{"formula": "reaction Rh(EtCp)(cod)* → Rh(cyclo[CH2CH2CHCHCH2CHCHCH])(EtCp)* + H* on Rh(211) precovered with 1.1 (EtCp) per nm²", "case": "1.78 nm² cell, cod: 1,5-cyclooctadiene", "xc": "r2SCAN+rVV10//rev-vdW-DF2", "remark": "the same calculation in rev-vdW-DF2 missed its lab check on clean surfaces' barriers; the slab's lower magnetic state isn't used", "transition-state energy relative to the gas-phase reactant [eV]": -2.43, "ΔE_a,app (covered − clean), with gas-phase reference states [eV]": 0.93}
{"formula": "dissociation of adsorbed CH3OH into adsorbed CH3O and H on Cl-precovered Mo(321) (7.2 Cl atoms per nm²)", "case": "cell cross-section 1.11 nm^2", "xc": "RPBE//rev-vdW-DF2", "remark": "any barrier to entering the layer is left out", "transition-state energy relative to the gas-phase reactant [eV]": 0.32}
{"formula": "dissociation of adsorbed HCOOH into adsorbed HCOO and H on O-precovered Ru(0001) (5.9 O atoms per nm²)", "case": "cell cross-section 1.02 nm^2", "xc": "r2SCAN+rVV10//rev-vdW-DF2", "remark": "the same calculation in rev-vdW-DF2 missed its lab check on clean surfaces' barriers; any barrier to entering the layer is left out", "transition-state energy relative to the gas-phase reactant [eV]": -0.60}
{"formula": "reaction Ir(C2H4)2(acac)* → Ir(C2H4)2* + acac* on Ir(211) precovered with 6.6 CH3 per nm²", "case": "1.82 nm² cell, acac: acetylacetonate", "xc": "r2SCAN+rVV10//rev-vdW-DF2", "remark": "the same calculation in rev-vdW-DF2 missed its lab check on clean surfaces' barriers; the barrier may be far too high, as the path may not begin at the reactant's lowest pose; any barrier to entering the layer is left out; DFT didn't follow the whole path", "transition-state energy relative to the gas-phase reactant [eV]": -0.44}